1. free-standing (201) slab of antipolar orthorhombic (Pbca) ZrO2 with 8 cation layers, 3 adsorbed H2O per face per 75 Å² surface unit cell, indices based on a 10.1 × 5.3 × 5.1 Å unit cell: r2SCAN+rVV10 (remark: not checked against measurements) mean bond length in cation layer 1 (counted from the surface, mean of both faces) 2.114 Å, mean bond length in cation layer 2 (counted from the surface, mean of both faces) 2.151 Å, mean bond length in cation layer 3 (counted from the surface, mean of both faces) 2.150 Å, mean bond length in cation layer 4 (counted from the surface, mean of both faces) 2.149 Å
2. free-standing (111) slab of monoclinic (P21/c) HfO2 with 5 cation layers, adsorbate-free: r2SCAN+rVV10 (remark: not checked against measurements) mean bond length in cation layer 1 (counted from the surface, mean of both faces) 2.100 Å, mean bond length in cation layer 2 (counted from the surface, mean of both faces) 2.122 Å, mean bond length in cation layer 3 (counted from the surface, mean of both faces) 2.122 Å